bare (100)-oriented silicon surface with asymmetric dimers in a primitive (2×2) pattern, N atom (bonded to 2 C and Zr) of intact adsorbed ZrCp(NMe2)3, coverage 0.85 per nm² / r2SCAN ΔSCF on r2SCAN+rVV10 geometries (remark: not checked against measurements; partly dissociated, with a bond stretched by over 18%) / N 1s core-level shift relative to N bonded to 2 C and Zr in gas-phase ZrCp(NMe2)3 0.28 eV / initial-state part of the N 1s shift (relative to N bonded to 2 C and Zr in gaseous ZrCp(NMe2)3) 1.93 eV / final-state (screening) part of the N 1s shift (relative to N bonded to 2 C and Zr in gaseous ZrCp(NMe2)3) -1.65 eV
low-density amorphous structure of InGaZnO₄ at 5.53 grams per cubic centimetre, In atom (neighbours O at 2.10, 2.11, 2.12, 2.12 and 2.30 Å; nearest metal Zn at 2.93 Å), defect-free, quenched sample 7 / HSE06 ΔSCF on r2SCAN geometries (remark: not checked against measurements; a learned potential made the glass) / ΔEB(In 3d) with respect to the pristine-film In average 0.33 eV
Ru(0001) with one hcp-bound O atom per four top-layer Ru atoms (2×2 periodicity), O atom (bonded to C and Hf; one of 2 alike) of intact adsorbed Hf(OMe)4, coverage 0.99 per nm² / r2SCAN ΔSCF on r2SCAN+rVV10 geometries (remark: not checked against measurements) / core-level O 1s binding-energy shift (relative to O bonded to C and Hf in gaseous Hf(OMe)4, after adding the adsorbate-free surface's work function) -0.64 eV / initial-state part of the O 1s shift (relative to O bonded to C and Hf in gaseous Hf(OMe)4, after adding the adsorbate-free surface's work function) 1.02 eV / final-state (screening) part of the O 1s shift (relative to O bonded to C and Hf in gaseous Hf(OMe)4, after adding the adsorbate-free surface's work function) -1.66 eV
MoF₆* dissociation to MoF₅* + F* on H/Mo(110) with 5.3 H atoms/nm², 1.12 nm² cell / harmonic transition-state theory on rev-vdW-DF2 (remark: this method missed its lab check on clean surfaces' barriers; any barrier to entering the layer is left out; DFT didn't follow the whole path; the saddle is mainly another motion than the bond's breaking; may be too fast, as any rise to the separated fragments isn't counted; further bonds break past the saddle) / log10 of the reactive sticking probability at 300 °C, assuming no blocking by the layer 0.0
amorphous SiO2 with 4.1 OH per nm², etch step (*O)SiF3 + PF3(g) → *OPF2 + SiF4(g) (PF3 breaking the last Si-O back bond; once the site has reacted with 2 HF), at the Si that starts bonded to F at 1.56, F at 1.57, F at 1.57 and O at 1.60 Å, whose 1.60 Å bond breaks, 1.45 nm² cell / r2SCAN+rVV10 (remark: one patch of a glass that a learned potential made; one site of one small amorphous model; the surface is metastable, as it has a lower form) / vacuum-aligned highest occupied level of the product slab, free of gaseous products -7.17 eV / slab LUMO energy vs. vacuum after reaction, with any gas-phase product removed -1.92 eV / change in outward dipole moment per cell after the reaction step and removal of any gaseous product, relative to the surface before the step -0.12 e Å
beta-gallium(III) oxide [C2/m], As atom occupying an O lattice site (AsO), on the O site with 3 Ga neighbours at a mean 1.91 Å, net spin 0 μB at charge +1 and 1 μB at charge 0, in a metastable form at charge +1 / HISS (remark: a lower electronic state was found; one charge is never the lowest (negative U); such values missed their lab check) / vertical photoionisation energy for electron release from charge state 0 3.79 eV
bare Rh(111), Ti atom (bonded to 4 Cl, and to Rh of the surface) of intact adsorbed TiCl4, coverage 1.01 per nm² / RPBE ΔSCF on r2SCAN+rVV10 geometries (remark: its lab check passed, but had no case like this; its calibration, in a metal, may not carry over; less sure for a transition metal in a compound) / Ti 2p3/2 XPS peak position on a Fermi-referenced binding-energy scale calibrated with one measured line 454.83 eV
2H-aluminum nitride, B atom occupying an Al lattice site paired with an Al vacancy (BAl–VAl), charge -2, spin 1/2, about C1 symmetry, nucleus: Al with 4 N at 1.87 to 1.95 Å, 1.95 Å from the atom with the most spin / PBEsol on HSE06 geometries (remark: the isotropic part lacks core polarization) / isotropic ²⁷Al HFCC -19.7 MHz / ²⁷Al anisotropic hyperfine constant b (A∥ = a + 2b) 0.74 MHz
slab model of the antipolar orthorhombic Pbca HfO₂ (010) surface (free-standing, 6 cation layers), indexed on a 10.0 × 5.2 × 5.0 Å cell, bare / r2SCAN+rVV10 (remark: not checked against measurements) / d_1,2 (cation layers numbered from the surface, mean of both surfaces) 2.498 angstrom / d_2,3 (cation layers numbered from the surface, mean of both surfaces) 2.621 angstrom / d_3,4 (cation layers numbered from the surface, mean of both surfaces) 2.614 angstrom
monoclinic ZrO2 [P21/c], Ru on Zr's site, net spin 1 μB at charge -3 and 0 μB at charge -4, in a metastable form at charge -4 / r2SCAN (remark: one charge is never the lowest (negative U); it has rearranged away from the named sites) / configuration coordinate displacement ΔQ for the -3/-4 transition 4.41 amu^½ Å / maximum ionic displacement between the -3 and -4 charge states 0.44 angstrom
bare (0001) face of alpha-phase Al₂O₃, etch step HF(g) → F (on 1 Al) + H (on 1 O) (HF splitting its H-F bond, starting over Al and O), 1.37 nm² cell / HSE06-D3(BJ)//r2SCAN+rVV10 (remark: not checked against measurements) / reaction energy relative to the separated reactants -2.35 eV
rutile GeO2 [P42/mnm], In on Ge's site, charge -1, no free-carrier scattering, 1e20 defects/cm³, averaged over directions / PBEsol (partly with r2SCAN force constants) + T-matrix and Boltzmann transport (remark: the same calculation in r2SCAN missed its lab check on dopants that give free carriers; the defect's scattering is probably a little low) / κ_lat at 300 K with boundary scattering (L = 20 nm) 12.0 W/m·K / κ_lat at 300 K with boundary scattering (L = 100 nm) 19.9 W/m·K / κ_lat at 300 K with boundary scattering (L = 1000 nm) 29.0 W/m·K
gas-phase reaction BMe2(OAc) → BMe2 + OAc / a collision-limit estimate on PBE0-D3(BJ) (remark: not checked against measurements) / log₁₀ of the upper-bound high-pressure-limit rate coefficient in s⁻¹ at 200 °C -38.3 / log₁₀ of the upper-bound high-pressure-limit rate coefficient in s⁻¹ at 300 °C -28.0 / log₁₀ of the upper-bound high-pressure-limit rate coefficient in s⁻¹ at 400 °C -20.8
clean (110) surface of RuAl, O atom (bonded to C, and to Al and Ru of the surface) of intact adsorbed HCHO, coverage 1.00 per nm² / RPBE ΔSCF on r2SCAN+rVV10 geometries (remark: its lab check passed, but had no case like this) / O 1s XPS peak position on a Fermi-referenced binding-energy scale calibrated with one measured line 531.15 eV
β-Si3N4(0001) with 6.0 F and 6.0 NH per nm², surface F atom (bonded to Si, and to Al of the adsorbate; 0.1 Å below the adsorbate-free surface's top heavy atom) beside reacted AlMe2(OiPr) (split into C4H10AlFO (with F from the slab, on F) and CH3 (on Si)), coverage 0.67 per nm² / PBEsol ΔSCF on r2SCAN+rVV10 geometries (remark: its lab check passed, but had no case like this; other products may be lower) / EB(F 1s) (adsorbate-free surface E_vac = 0, calibrated to one experimental line) 693.04 eV
Cu (copper) [Fm-3m], Si_Cu at the (111) extrinsic stacking fault / r2SCAN (remark: this method missed its lab check) / Δγ per 1% of sites (dilute random solution estimate) -10.5 mJ/m²